Calculated properties

In₂Ga₆TeSe₇ (space group P3m1, #156), [11̄00]–[0001] shear strain: +1.8%
functional: PET-OMAD-S+D3(BJ) (machine-learned potential)
E(ε) − E(0): 0.293 meV/atom
shear stress component: 0.224 GPa

SnGe₃ (space group R3m, #160), under biaxial strain of -0.5% in the (0001) plane
functional: DFT (PBEsol)
E(ε) − E(0): 0.644 meV/atom
mean in-plane stress (negative in compression): -0.676 GPa

TiCo₂Ta (space group P4/mmm, #123), [001]–[110] shear strain: +3.6%
functional: EAM (force field)
E(ε) − E(0): 4.688 meV/atom
shear stress component: 2.966 GPa

Mg₄HfTiO₈ (space group P222₁, #17), under biaxial strain of +0.8% in the (001) plane
functional: DFT (r2SCAN)
E(ε) − E(0): 0.852 meV/atom
mean in-plane stress (negative in compression): 1.726 GPa

CaAl₂Ge₂ (space group P3̄m1, #164), uniaxially strained by +1.6% along [0001], zero transverse strain
functional: PET-OMAD-S (machine-learned potential)
E(ε) − E(0): 1.601 meV/atom
stress along the uniaxial loading direction (positive for tension): 1.485 GPa

GeSi3O8 (space group C2/m), +0.8% biaxial strain in the (001) plane
functional: rigid-ion Morse (force field)
E(ε) − E(0): 2.017 meV/atom
mean in-plane stress (negative in compression): 4.655 GPa

Mg₂TiSiO₆ (space group R3, #146), uniaxial strain ε = +1% along [0001]
functional: MACE-MPA-0 (machine-learned potential)
E(ε) − E(0): 0.753 meV/atom
stress along the uniaxial loading direction (positive for tension): 2.448 GPa

EuBi2O4Br (space group P4/mmm), -2.4% biaxial strain in the (001) plane
functional: PET-OMat-S (machine-learned potential)
E(ε) − E(0): 13.41 meV/atom
mean in-plane stress (negative in compression): -5.036 GPa

BiI3 (space group P-3), +3.6% biaxial strain in the (0001) plane, other dimensions held
functional: PBE+D3(BJ)
E(ε) − E(0): 8.408 meV/atom
mean in-plane stress (negative in compression): 0.756 GPa

NiSi2 (space group Fm-3m), -1.5% biaxial strain in the (111) plane
functional: CHGNet 0.3.0 (machine-learned potential)
E(ε) − E(0): -0.268 meV/atom
mean in-plane stress (negative in compression): -0.763 GPa

Ga₃Al₂Sb₅ (space group R3m, #160), uniaxial strain ε = +3% along [112̄0]
functional: MACE-MPA-0 (machine-learned potential)
E(ε) − E(0): 5.518 meV/atom
stress along the uniaxial loading direction (positive for tension): 1.949 GPa

MgZnO₂ (space group R3m, #160), under biaxial strain of -1.2% in the (0001) plane
functional: PBEsol+D3(BJ)
E(ε) − E(0): 2.975 meV/atom
mean in-plane stress (negative in compression): -3.158 GPa